{"formula": "ordered Si0.5Ge0.25Sn0.25", "sg": "P3m1, trigonal", "case": "-0.8% uniaxial strain along [11-20]", "xc": "GFN1-xTB (tight binding)", "volume [Å³/atom]": 25}
{"formula": "ordered ZnS0.5Se0.5", "sg": "P3m1, trigonal", "case": "-1% biaxial strain in the (0001) plane", "xc": "PBE", "lattice constant a [Å]": 3.903, "lattice constant c [Å]": 6.512, "density [g/cm³]": 4.673, "mean distance to the nearest neighbour [Å]": 2.380, "shortest distance from Zn to its first shell of neighbours [Å]": 2.354, "longest distance from Zn to its first shell of neighbours [Å]": 2.481}